Computed values

Crystal  Functional  Remark  Energy of formation [eV]
F (CN = 3) neighboring Ti in the HfO₂ lattice with Δμ(O) set to −4.5 eV  HSE06  Fermi level 2 eV below the conduction edge  -1.45